Simulation summary

KNa<sub>2</sub>Ag<sub>3</sub>O<sub>6</sub> [C2/m, monoclinic]
functional: DFT (PBEsol)
calculated smallest direct gap: 0.633 eV

C<sub>6</sub>H<sub>2</sub>B<sub>2</sub>Cl<sub>2</sub>O<sub>4</sub> [P-1, triclinic]
functional: HSE06+D3(BJ)
calculated smallest direct gap: 4.628 eV

ZrTeS<sub>4</sub> [P2/m, monoclinic]
functional: RS-DDH
calculated smallest direct gap: 1.483 eV

In<sub>2</sub>Al<sub>6</sub>As<sub>7</sub>P [P3m1, trigonal]
functional: HSE06 hybrid DFT
calculated smallest direct gap: 1.806 eV